Calculated properties

the gas-phase dissociative ionization e⁻ + TeHPh → TePh⁺ + H + 2 e⁻ was studied in B2GP-PLYP-D3(BJ)//ωB97X-D3(BJ) (remark: not checked against measurements), where its thermochemical threshold energy at 0 K equals 10.44 eV.
Within transition-state theory on ωB97M-V//r²SCAN+rVV10, benzenethiol adsorbed on a-SiO$_2$ with an OH site density of 4.1 sites/nm² (1.45 nm² cell, gas at 10 Pa) (remark: not checked against measurements; one patch of a glass that a learned potential made; the slab has a lower form) is found to have a log10 of the equilibrium fractional coverage by the intact molecule, ignoring reactions (250 °C) of -4.7.
polar orthorhombic (Pca21) HfO2 with Ti on 6.25% of the cation sites (clamped to the polar phase's (001) plane at -1% biaxial strain, in its own lowest orientation, one quasi-random Hf30Ti2O64 cell) was studied in DFT-LDA (remark: not checked against measurements), where its energy relative to the polar Pca21 film equals 0.0 meV per formula unit.
Within HSE06 (partly with r²SCAN force constants) + T-matrix and Boltzmann transport, a substitutional O atom (O$_{\mathrm{C}}$) in diamond (carbon) (charge +2, no free-carrier scattering, 1e20 defects/cm³) (remark: the same calculation in r2SCAN missed its lab check on dopants that give free carriers; from a small supercell, whose images affect the defect strongly) is found to have a reduction of the lattice thermal conductivity at 300 K of 65 % and an added thermal resistivity at 300 K of 0.73 m K/kW.
Within HSE06 ΔSCF, an added F atom (bonded to 3 In at 2.20 to 2.27 Å; 6.8 Å into the amorphous In3GaZn2O8 from the interface) at an O vacancy with added 2 F (charge 0; 6.6 Å into the amorphous In3GaZn2O8 from the interface) in a stack of amorphous Al2O3 on amorphous In3GaZn2O8 (remark: atoms' shifts narrowly missed their lab check; one small model of the interface; includes a wider rearrangement of the stack) is found to have a core-level F 1s binding energy (from the valence band maximum of amorphous In3GaZn2O8, calibrated to one measured line) of 682.31 eV.
the gas-phase ligand exchange Ni(CH2CHCH2)Cp + AlCl3 → Ni(CH2CHCH2)Cl + AlCpCl2 was studied in ωB97X-D3(BJ), where its reaction entropy at 298 K and 1 bar equals 35.3 J/(mol K) and its zero-point contribution to the reaction enthalpy equals 0.2 kJ/mol.
Within HSE06+D3(BJ)//r²SCAN+rVV10, a 4-atom Mo cluster on bare α-Al2O3(0001) (lowest form found, unreacted with the surface) (remark: the same calculation in r2SCAN+rVV10 missed its lab check; the program warned about an electronic state; the flat form isn't level) is found to have a binding energy per atom against isolated adatoms (positive if bound) of 1.91 eV, a binding energy per atom against free atoms (positive if bound) of 3.25 eV and an energy to split into adsorbed clusters of 2 and 2 atoms of 2.59 eV.
Within r²SCAN with a full core hole, the O atom (of those within 4 Å) whose 1s level changes most at an O vacancy (charge 0) in a-InGaZnO$_4$ model prepared by cooling at 3 K/ps (remark: such values missed their lab check; a learned potential made the glass; some sites include a lasting rearrangement of the glass) is found to have an onset of the O K-edge absorption (where the cross-section reaches 0.25 Mb, with 1 eV broadening, calibrated to ZnO's measured peak, mean over 16 sites) of 531.93 eV, an onset of the O K-edge absorption (where the cross-section reaches 0.25 Mb, with 1 eV broadening, calibrated to ZnO's measured peak, lowest of 16 sites) of 531.04 eV, an onset of the O K-edge absorption (where the cross-section reaches 0.25 Mb, with 1 eV broadening, calibrated to ZnO's measured peak, highest of 16 sites) of 533.02 eV, a scatter (1σ) of the onset of the O K-edge absorption (over 16 sites) of 0.56 eV, an onset of the O K-edge absorption (where the cross-section reaches 0.25 Mb, with 1 eV broadening, calibrated to ZnO's measured peak, mean over the 3 sites where it's bonded to 2 Ga and 2 Zn) of 532.58 eV and an onset of the O K-edge absorption (where the cross-section reaches 0.25 Mb, with 1 eV broadening, calibrated to ZnO's measured peak, mean over the 5 sites where it's bonded to 1 In, 1 Ga and 1 Zn) of 531.57 eV.